Simulation summary

## GaZrSi2 in I4/mmm, #139
HSE06 results
softest optical mode frequency at q = 0 (negative if unstable): 83.73 1/cm

## AlZn3 in I4/mmm, #139
r2SCAN+rVV10 results
mean atomic volume: 14.7 Å³/atom

## BiMoBaO6 in P312, #149
PBEsol results
theoretical band-gap energy: 0.00 eV

## SiAsH in P3m1
r2SCAN+D3(BJ) results
mean atomic volume: 19.1 Å³/atom

## Ti2Si in P-62m, #189
r2SCAN results
electronic density of states near the Fermi level (within about 0.2 eV): 0.526 states/eV per atom

## Ru2RhNiAl4 in Pmm2, -3% uniaxial strain along [100]
optB86b-vdW results
theoretical band-gap energy: 0.00 eV

## SrNa2SbF in P4/mmm, #123, using the Na2SrBiF cell parameters
evGW0@r2SCAN results
theoretical band-gap energy: 2.14 eV

## Zn4PbSe2Te3 in R3m, #160
PBEsol+D3(BJ) results
remark: doubtful
CBM effective mass: 0.70 m0

## Co2Ru3Nb in P-6m2, #187
AM05 results
total magnetic moment per atom: 0.35 μB per atom

## IrRhAl2 in Fm-3m
PBEsol results
mean atomic volume: 13.3 Å³/atom

## Al2GaP3 in P3m1, #156, [0001] axis strained uniaxially by -0.8%
AM05 results
mean atomic volume: 20.3 Å³/atom

## Li2AlIrO4 in P2/m
r2SCAN results
remark: without LO-TO splitting
ω_max(Γ): 623 1/cm